First-principles data

According to optB86b-vdW, CrSe (No. 194) (remark: not the ground state) has a calculated bandgap of 0.00 eV.